First-principles data

Si₄Sn₃Ge (space group P4̄3m, No. 215) was studied in r2SCAN, where its bulk modulus K equals 67 GPa.